Q: What does DFT-r2SCAN give for orthorhombic Sc2HfC3 (space group Immm)?
A: The V/N is 13 A^3/atom.

Task: estimate the r2SCAN+rVV10 result for tetragonal Ta3Ir4Al2Sb3 (space group P-42m).
Answer: calculated band gap Eg 0.2 eV

Task: estimate the the Bethe-Salpeter equation (on r2SCAN's bands, from G0W0's gap) result for monoclinic Al2Ge5O13 (space group C2/c) (gap: G0W0).
Answer: calculated energy of the lowest optically active exciton (with Eg from G0W0) 5.43 eV

Task: estimate the DFT-r2SCAN result for the (11-21) surface plane of hexagonal CaPtCu4 (space group P-6m2).
Answer: work function φ 3.9 eV

Q: What does r2SCAN+rVV10 give for monoclinic Bi9Te13 (space group Cm)?
A: The net magnetization is 0.0 μ_B/atom.

Task: estimate the DFT-r2SCAN result for tetragonal Pt2CuAl (space group I4/mmm).
Answer: V/N 14 A^3/atom

Q: What does r2SCAN+rVV10 give for triclinic Bi2Hg3OF10 (space group P1)?
A: The V/N is 14 A^3/atom.

Q: What does r2SCAN+rVV10 give for the (11-20) surface plane of rhombohedral ordered K2Hg0.5Cd0.5Te (space group R-3m)?
A: The E_surf is 0.3 J m⁻².

Q: What does DFT-r2SCAN give for rhombohedral Cu3Sc4O8 (space group R-3m)?
A: The V/N is 14 A^3/atom.

Q: What does DFT-r2SCAN give for LaPdGe (space group P63/mmc)?
A: The elastic shear modulus is 28 GPa and the Young's modulus of elasticity is 75 GPa.

Task: estimate the r2SCAN+rVV10 result for the (100) surface plane of orthorhombic SnOF2 (space group Pnma).
Answer: E_surf 0.1 J m⁻²

Q: What does r2SCAN+rVV10 give for NaHS4 (space group P-1)?
A: The V/N is 21 A^3/atom.

Q: What does DFT-HSE06 give for triclinic K3BiO (space group P1)?
A: The calculated band gap Eg is 1.1 eV.

Q: What does DFT-r2SCAN give for CmSiO4 (space group I41/amd)?
A: The D_calc is 7.34 g/cm^3, the E_compound − E_competing phases is 101 meV/atom, the cohesive energy is 6.27 eV atom⁻¹ and the DOS(EF) is 0.40 per eV per atom.

Task: estimate the DFT-r2SCAN result for hexagonal LaPd7 (space group P6_3/mmc).
Answer: D_calc 11.05 g/cm^3, E_compound − E_competing phases 28 meV/atom, cohesive energy 4.50 eV atom⁻¹ and DOS(EF) 0.94 per eV per atom

Task: estimate the a learned potential, on a structure that the potential relaxed and DFT didn't result for Ti2CuN (space group P63/mmc).
Answer: volume of the MLFF-optimized structure without DFT optimization 12.42 A^3/atom, MLFF formation energy E_form of the MLFF-optimised structure without DFT re-optimisation -0.894 eV atom⁻¹ and MLIP energy above competing phases (MLIP-relaxed structure, no DFT relaxation) 107 meV/atom